Simulation summary

formula  system  functional  remark  log10 of the site-normalised net rate (s⁻¹) at 150 °C, parallel reactions not considered  log10 of the site-normalised net rate (s⁻¹) at 250 °C, parallel reactions not considered  log10 of the site-normalised net rate (s⁻¹) at 350 °C, parallel reactions not considered  log10 of the site-normalised net rate (s⁻¹) at 450 °C, parallel reactions not considered
native oxide of tungsten, modeled as amorphous WO3 with 4.1 OH per nm²  reaction C6H11O* + H2 → C6H12O + H* at a full inhibitor layer of 3-hexyne (bound by hexyne + H* → C6H11*; 2.7 per nm²), supercell area 1.46 nm², p_gas = 10 Pa  transition-state theory on rev-vdW-DF2//r2SCAN+rVV10  r2SCAN+rVV10 missed its lab check on layers' densities and losses; one patch of a glass that a learned potential made; the loss may only thin the layer  -24.5  -19.3  -15.7  -13.2